{"compound": "β-Si3N4(0001) with 6.0 NH2 and 6.0 NH per nm²", "system": "etch step (*N)2(*NH)SiCl + HF(g) + H2O(g) → (*N)2(*NH)SiF + HCl(g) + H2O(g) (HF replacing Cl, with H2O as the proton's relay), 1.50 nm² cell", "method": "HSE06-D3(BJ)//r2SCAN+rVV10", "remark": "not checked against measurements", "energy of co-adsorption of both molecules prior to reaction (exothermic negative) [eV]": -1.33}